* intermetallic Fe4Ir2GaSn (P-4m2, no. 115): HSEsol electronic density of states near the Fermi level (within about 0.2 eV) 0.283 states/eV per atom, spin polarisation near the Fermi level 5.79 %, maximum spin magnetic moment on a single atom 3.348 μ_B
* strontium titanium ruthenium oxide Sr2TiRuO6 (Fm-3m, no. 225): DFT (PBEsol) electronic density of states near the Fermi level (within about 0.2 eV) 0.300 states/eV per atom, spin polarisation near the Fermi level -39.12 %, VRH shear modulus G 101.1 GPa, polycrystalline Young's modulus (Hill) 257.6 GPa, elastic modulus C11 353.8 GPa, elastic modulus C12 108.1 GPa
* Cd4SnSe5 (I4/mmm), +0.75% uniaxial strain along [110]: DFT (r2SCAN) electronic density of states near the Fermi level (within about 0.2 eV) 0.119 states/eV per atom, E_strain 0.244 meV/atom, uniaxial stress σ (positive in tension) 0.627 GPa
* intermetallic V6RuCo (Pm-3, no. 200): DFT (r2SCAN) electronic density of states near the Fermi level (within about 0.2 eV) 0.771 states/eV per atom
* yttrium silver oxide YAgO3 (R-3c, no. 167): DFT (PBEsol) electronic density of states near the Fermi level (within about 0.2 eV) 0.197 states/eV per atom
* intermetallic Ag2In2GaSn3 (C222, no. 21): DFT (PBEsol) (remark: doubtful) electronic density of states near the Fermi level (within about 0.2 eV) 0.365 states/eV per atom
* barium lanthanum iridium oxide Ba2LaIrO6 (C2/m, no. 12): DFT (PBEsol) electronic density of states near the Fermi level (within about 0.2 eV) 0.380 states/eV per atom, spin polarisation near the Fermi level -80.21 %, maximum spin magnetic moment on a single atom 1.125 μ_B
* intermetallic Ti2CuAl (Pmmm, no. 47): DFT (LDA) electronic density of states near the Fermi level (within about 0.2 eV) 0.901 states/eV per atom
* Fe2CrCSn (P4/mmm, no. 123): MGGAC electronic density of states near the Fermi level (within about 0.2 eV) 0.697 states/eV per atom, spin polarisation near the Fermi level -44.76 %, maximum spin magnetic moment on a single atom 2.143 μ_B
* intermetallic Mg5CuIn (P4/mmm, no. 123): DFT (PBEsol) electronic density of states near the Fermi level (within about 0.2 eV) 0.323 states/eV per atom
* vanadium platinum selenide VPtSe4 (C2/m, no. 12): r²SCAN+rVV10 electronic density of states near the Fermi level (within about 0.2 eV) 0.425 states/eV per atom, spin polarisation near the Fermi level 58.53 %, maximum spin magnetic moment on a single atom 1.545 μ_B
* RuNiCu5Al (Pmm2), at 2 GPa: optPBE-vdW electronic density of states near the Fermi level (within about 0.2 eV) 0.784 states/eV per atom